Calculated properties

* elementary step Si3H8* → SiH3SiH2* + SiH3* on the Si-terminated tetragonal MoSi2(112) slab bearing 2.4 (CH3)3CN species per nm², 1.65 nm² cell: optB88-vdW//rev-vdW-DF2 (remark: not checked against measurements) reaction energy relative to isolated adsorbed species, without coadsorbate interactions -0.61 eV
* additional zirconium atom in the amorphous Ni50Zr50 matrix, relaxed from the largest voids, mean over sites: r2SCAN meta-GGA (remark: a learned potential made the glass) q_Bader(Zr) at the lowest-barrier saddle point 0.84 e, QTAIM atomic volume of Zr at the saddle point of the hop with the smallest migration barrier 17.5 Å³, on-site magnetic moment of zirconium at the saddle point of the lowest-activation-energy hop 0 μ_B, distance between Zr and the closest neighboring atom at the saddle point of the lowest-barrier jump 2.48 Å
* Rh3 cluster on a (101)-oriented α-cristobalite SiO2 substrate with NH2 at an areal density of 4.9 nm⁻², unreacted with the surface: rev-vdW-DF2 (remark: the same calculation in r2SCAN+rVV10 missed its lab check; may include a change of the surface itself; rests on an intact structure that is metastable against reacting with the surface; the surface is metastable, as it has a lower form) energy of the heaped or upright form relative to the flat-lying form -0.30 eV
* acid hydrolysis of the Si–Si bond in the silicon cluster model SiHF2-SiH3 by H3O⁺ in aqueous solution, 3 further explicit waters, etchant at 1 mol/L, associative path: DLPNO-CCSD(T)/CBS//B3LYP-D4 plus ωB97M-V/SMD solvation (remark: this method missed its lab check; probably too high, as the hydronium must stay beside the bond) free energy of the pre-reaction complex with respect to the isolated reactants at 25 °C 37.7 kJ mol⁻¹, ΔG‡(TS1) vs. separated reactants (Si–O formation + H transfer, 25 °C) 118.2 kJ mol⁻¹, free energy ΔG of the reaction intermediate referenced to infinitely separated reactants (adduct, 25 °C) 86.3 kJ mol⁻¹, ΔG(separated reactants → TS2) at 25 °C (H transfer with Si–Si bond breaking) 164.9 kJ mol⁻¹, G(product complex) − G(separated reactants) at 25 °C -69.2 kJ mol⁻¹
* amorphous In-Ga-Zn-O (In:Ga:Zn = 3:1:1), In atom (with a share of the trapped electrons; neighbours O at 2.09, 2.17, 2.26 and 2.31 Å; nearest metal In at 2.85 Å; 1.78 Å from the defect) at an O vacancy (charge 0; the missing O was bonded to 4 In; nearest metals In at 1.8 Å, In at 1.9 Å, In at 2.3 Å, In at 2.8 Å and Zn at 3.8 Å): r2SCAN meta-GGA (remark: a learned potential made the glass; the structure isn't a minimum in HSE06; includes a lasting rearrangement of the glass) sphere-projected s population difference for the same atom (defective minus defect-free) 0.08
* (100) face of TiN with no adsorbed species, one impact of a neutral 25 eV Kr atom, incident along the normal, aimed at a point 0.1 Å from the highest Ti atom, on a line that passes 0.10 Å from Ti 0.2 Å below the top and 0.10 Å from N 2.2 Å below the top, slab at 0 K: r2SCAN molecular dynamics (remark: one trajectory, not a mean) max. Kr depth relative to the highest host atom (positive below, negative above) -1.07 Å, nearest approach of the impinging particle to any nitrogen atom 2.45 Å, nearest approach of the impinging particle to any titanium atom 1.72 Å, maximum Ti recoil energy in the slab 10.76 eV, maximum N recoil energy in the slab 2.51 eV
* amorphous indium gallium oxide with an atomic In:Ga ratio of 2:1, O atom (bonded to 4 In; 3.08 Å from the defect) at an O vacancy holding one H (charge -1; as H on metal; the missing O was bonded to 2 In and 1 Ga; nearest metals Ga at 1.8 Å, In at 2.0 Å, In at 2.4 Å, In at 3.4 Å and In at 3.5 Å): r2SCAN meta-GGA (remark: such values missed their lab check; a learned potential made the glass; it may ionize in a larger cell; metals trap two of the electrons, and in HSE06 such forms are almost never as stable as charge +1; includes a lasting rearrangement of the glass) NQCC C_Q for ¹⁷O 1.95 MHz, asymmetry parameter η of the electric field gradient tensor 0.85
* CH3CHCH adsorbed on Si/Ti-terminated Ti5Si3(0001): r2SCAN+rVV10//rev-vdW-DF2 (remark: the same calculation in rev-vdW-DF2 missed its lab check; run without spin, with rev-vdW-DF2's change with spin added; the program warned about an electronic state; some starts fell apart, so it may be short-lived) formation energy ΔEf with respect to gaseous CH4 and H2 1.40 eV
* GaAs, Mo at the Ga position (Mo_Ga), in its lowest form at each charge: DD-r2SCAN isotropic elastic dipole in charge state -1 with the Fermi level at the VBM (positive for lattice expansion) 1.2 eV
* Nb in place of one Ti atom 4.2 Å below the Si-terminated C49-TiSi2(021) surface, axes a < c < b: rev-vdW-DF2 (remark: the real surface would probably be partly covered by its own adatoms) h_Nb above the clean-surface top atomic plane -4.18 Å, Nb displacement from the ideal lattice site 0.01 Å, minimum Nb–Si interatomic distance 2.60 Å, q_Bader(Nb) 0.78 e, maximum host-atom displacement 0.05 Å
* Mo vacancy near the interface of amorphous HfO2 on monolayer MoS2, 3.1 Å into the monolayer MoS2 from interface 2, at a site bonded to 6 S: TASK (remark: one site in one model; the carrier is trapped on other atoms nearby; not converged with the cell's size; the same calculation in HSE06 missed its lab check) ε(+1/-1) − E_VBM (monolayer MoS2) 0.70 eV, ε(-1/-2) − E_VBM (monolayer MoS2) 1.41 eV
* isolated slab with 6 metal-atom layers built from bulk ferroelectric Pca21 HfO2 in the (100) orientation, polar axis c, 1×2 cell, bare, doped with 1 Be for Hf and 1 O vacancy per 51 Å² cell, dopants in the middle layers: r2SCAN+rVV10 (remark: not checked against measurements; the doped film is only metastable; includes a rearrangement of a face) Be solution energy with wurtzite BeO as the Be source and monoclinic HfO2 as the sink 2.307 eV per Be, absolute change on doping in the vacuum-level difference between the two faces 0.16 eV
* W(110), with half a layer of O in threefold hollows (2×1), Cl atom (bonded to 3 W of the surface) of the adsorbed product of the step HfCl4 → HfCl3* + Cl*, coverage 0.88 per nm²: r2SCAN on r2SCAN+rVV10 geometries (remark: the product may have lower forms) atoms-in-molecules (AIM) charge on Cl in the ground state -0.55 e, net Bader charge of the core-ionized chlorine atom, core-hole charge included -0.04 e, increase in the adsorbate's Bader electron population with the core hole (an overestimate of the charge transfer) 0.53
* protonolysis reaction W(CH3O)2Br3(g) + CH3OH(g) → W(CH3O)3Br2(g) + HBr(g): PW6B95-D3(BJ)//ωB97X-D3(BJ) (remark: the same calculation in ωB97M-V missed its lab check on transition metals' reaction enthalpies; strong spin-orbit coupling is left out) enthalpy of reaction at 298 K 17.4 kJ mol⁻¹
* heavily phosphorus-doped ZnTe (F-43m, 1.1×10²¹ dopant atoms/cm³ on 6.25% of the tellurium sites), periodic array of neutral dopants, at the undoped r2SCAN+rVV10 lattice: r2SCAN meta-GGA (remark: not checked against measurements) change in the Fermi level's distance below the VBM on including SOC (rigid bands of the undoped host holding as many holes) 0.173 eV
* aqueous Si-N bond rupture in the Si(OSiH3)2(OH)-NHSiH3 cluster model of Si oxynitride with HF as the etching species, 3 further explicit waters, etchant at 1 mol/L, associative path: ωB97M-V/C-PCM//B3LYP-D4 (remark: this method missed its lab check) free energy of the pre-reaction complex with respect to the isolated reactants at 25 °C 21.7 kJ mol⁻¹